Simulation summary

When the rhenium molybdenum oxide ReMoO₆ (P4mm) is calculated with GGA-PBEsol (remark: doubtful), the near-Fermi-level density of states (DOS, window half-width ≈ 0.4 eV) is 0.160 states/eV per atom.
We ran r²SCAN on intermetallic Ru₂PtAg (P3m1) (under 12 GPa) and found that its near-Fermi-level density of states (DOS, window half-width ≈ 0.4 eV) is 0.628 states/eV per atom.
We ran GGA-PBE on the tungsten germanide WGe (P2₁3) and found that its near-Fermi-level density of states (DOS, window half-width ≈ 0.4 eV) is 0.616 states/eV per atom and its highest phonon frequency at q = 0 for the cell used in the calculation is 287.8 cm^-1.
We ran GGA-PBE on the titanium platinum palladium silicide Ti₄PtPd₃Si₈ (Pm) and found that its near-Fermi-level density of states (DOS, window half-width ≈ 0.4 eV) is 0.487 states/eV per atom.
We ran GGA-PBEsol on Ge₁₁C (P3m1) (-0.8% equibiaxial strain in (0001)) and found that its near-Fermi-level density of states (DOS, window half-width ≈ 0.4 eV) is 0.094 states/eV per atom, its total energy per atom referenced to zero strain is 1.571 meV/atom and its ⟨σ_∥⟩ (tension positive) is -1.419 GPa.
When delta-MoN (P63mc) is calculated with vdW-DF (remark: doubtful: the average over energy may be far from the value at the Fermi level itself, and can even change the other way), the near-Fermi-level density of states (DOS, window half-width ≈ 0.4 eV) is 0.406 states/eV per atom.
We ran GGA-PBE on the zirconium tungsten aluminum carbide ZrWAlC (P3m1) (P3m1 ordering, 33% unlike pairs) and found that its near-Fermi-level density of states (DOS, window half-width ≈ 0.4 eV) is 0.458 states/eV per atom.
When the titanium molybdenum ruthenium silicide TiMoRu₂Si₂ (Pmc2₁) is calculated with GGA-PBEsol, the near-Fermi-level density of states (DOS, window half-width ≈ 0.4 eV) is 0.726 states/eV per atom.